Computed values

DFT-r2SCAN run on copper cobalt sulfide (CuCoS2) in R-3m, rhombohedral, (11-20)-oriented surface, d_slab = 11.6 Å finished: electron affinity (EA) = 5.25 eV
DFT-PBEsol run on ScZrRuCo in F-43m, (110) surface, 4.5 Å film finished: work function = 3.89 eV
rVV10 run on Zn4Se3Te in Pmm2, Cl substituting for Te, 1 in 4 finished: energy of substitution = -0.26 eV
DFT-PBEsol run on ScGe3 in Cmcm, (001) surface, 5.7 Å film finished: surface energy γ = 1.25 J/m^2
DFT-HSE06 run on RhNi3Si2 in Pmc21 finished: density of states within about 0.4 eV of the Fermi energy = 0.195 states/eV per atom
DFT-r2SCAN run on platinum silicide (Pt2Si) in P31m, trigonal, Mg atom occupying a Si lattice site (site 1 of 2), 1/9 substitution finished: energy of substitution = 0.85 eV
HISS run on cubic Y2O3, Si atom occupying an O lattice site, 1/24 substitution finished: calculated largest energy gap near the Fermi level = 2.960 eV, calculated HOMO-LUMO gap = 2.666 eV; vs experiment: undoped Y2O3 (Ia-3): band gap 5.7 eV
RS-DDH run on Li2B2Se3S in C2 finished: calculated VBM–CBM gap = 3.16 eV
DFT-r2SCAN run on Cs3Rb2AuBiSb in R3m, rhombohedral finished: Debye temperature from elastic wave velocities = 106.9 K
MACE-MPA-0 (machine-learned potential) run on Ca2Al2O5 in Ima2, Zn substituting for Al (6-fold site), 1 in 8 finished: energy of substitution = 4.76 eV
DFT-HSE06 run on molybdenum nickel boride (MoNiB2) in P21/m, monoclinic, (010)-oriented surface, d_slab = 12.1 Å finished: work function = 5.01 eV
DFT-r2SCAN run on Zn3Se2Te in P31m, trigonal finished: ρ_calc = 5.413 g/cc, average nearest-neighbor distance ⟨d_NN⟩ = 2.484 Å, cell parameter a = 7.111 Å, unit-cell parameter c = 6.749 Å, average distance d_avg from Zn to the 4 nearest atoms = 2.522 Å
DFT-PBEsol run on PrNiZn intermetallic in P-62m, hexagonal finished: cell parameter a = 6.728 Å, unit-cell parameter c = 3.974 Å
DFT-PBEsol run on radium tin fluoride (RaSnF6) in R-3, rhombohedral finished: compression modulus = 33 GPa
PET-OMAD-S (machine-learned potential) run on Pt9Ag5Au intermetallic in Cm, monoclinic finished: cell volume per atom = 15.5 Å³/atom
SCAN run on platinum nitride (PtN2) in Pa-3, cubic, Ta atom occupying a Pt lattice site, 1/8 substitution finished: net spin magnetization integrated over the cell = 1 μB, largest local spin magnetic moment μ_spin = 0.604 μB
rev-vdW-DF2 run on AuAsS4 in P-1, triclinic finished: calculated largest energy gap near the Fermi level = 0.960 eV, calculated HOMO-LUMO gap = 0.960 eV
DFT-HSE06 run on delafossite LaCuO2 in R-3m, rhombohedral, Cr atom occupying a Cu lattice site, 1/8 substitution finished: cell parameter a = 3.830 Å, unit-cell parameter c = 17.18 Å, average distance from the impurity site to the 2 nearest atoms = 1.933 Å, relative change in mean atomic volume = 0.606 %
rev-vdW-DF2 run on strontium silver gallium sulfide (SrAg2GaS4), thin (100)-oriented layer, ca. 10 Å thick, in the ordered crystal's own setting finished: density of states within about 0.2 eV of the Fermi energy = 0.422 states/eV per atom
HSE06+BSE run on SnPtSSe3 in Cm, monoclinic, atomically thin sheet, thickness 1 layer finished: exciton binding energy (lowest direct state) = 0.651 eV, lowest bright exciton energy = 1.607 eV
DFT-PBEsol run on YZn2Ga2 intermetallic in I4/mmm, tetragonal, (100)-oriented surface, d_slab = 8.1 Å finished: density of states within about 0.2 eV of the Fermi energy = 0.415 states/eV per atom
DFT-HSE06 run on BiSF in P63mc, hexagonal finished: calculated largest energy gap near the Fermi level = 2.346 eV, calculated HOMO-LUMO gap = 2.346 eV
N12 run on Y2Pt2Sn in P4/mbm, (100) surface, 11.4 Å film (remark: doubtful) finished: density of states within about 0.2 eV of the Fermi energy = 0.486 states/eV per atom
DFT-HSE06 run on Mg5MnPt6 intermetallic in Immm, orthorhombic, (001)-oriented surface, d_slab = 6.2 Å finished: net magnetic moment μ = 0.44 μ_B/atom